r2SCAN+rVV10 run on BPSG with an atomic ratio B:P:Si = 3:2:14 (modeled as Si28B6P4O75), reaction P=O + H2 → P(H)-OH of one molecule with one P=O bond, at one 1.45 Å bond picked as typical, with the attacked P bonded to O at 1.45, O at 1.57, O at 1.57 and O at 1.58 Å, and the double bond's O to 1 P, before the molecule comes (remark: the glass is a bond-switching model) finished: net Bader charge of the phosphorus atom under attack = 3.77 e, QTAIM charge of the double-bond oxygen atom = -1.46 e